Simulation summary

B2 IrHf; PBE; volume: 17.8 Å³/atom